First-principles data

## MgCdPtO4 (space group Imma)
DFT (r2SCAN) results
electron effective mass along [100]: 0.43 m_e
effective mass of electrons along the crystallographic c axis: 0.44 m_e
b-axis electron effective mass: 0.61 m_e

## CuInZrSeS2 (space group Cmcm)
DFT (r2SCAN) results
electron effective mass along [100]: 0.33 m_e
effective mass of electrons along the crystallographic c axis: 2.0 m_e
b-axis electron effective mass: 9.3 m_e

## MgZrMoO6 (space group P42nm)
DFT (r2SCAN) results
electron eff. mass (ab plane): 4.1 m_e
effective mass of electrons along the crystallographic c axis: 1.5 m_e

## RbSbSeO6 (space group P312)
DFT (r2SCAN) results
electron eff. mass (ab plane): 0.50 m_e
effective mass of electrons along the crystallographic c axis: 0.98 m_e